{"compound": "rutile titania", "system": "Al-on-Ti substitution, net spin 1 μB at charge 0 and 0 μB at charge -1", "method": "HSE06", "remark": "depends on the cell's size; such values missed their lab check", "1D effective phonon energy ħΩ, charge 0, 0/-1 CCD [meV]": 26, "relaxation energy in charge state -1, from the equilibrium geometry of charge state 0 [eV]": 1.47, "Huang–Rhys factor on the q = -1 potential energy surface, starting from the q = 0 structure": 45, "1D effective phonon energy ħΩ, charge -1, 0/-1 CCD [meV]": 29, "emission linewidth at 0 K for electron capture by the 0 charge state [eV]": 0.53}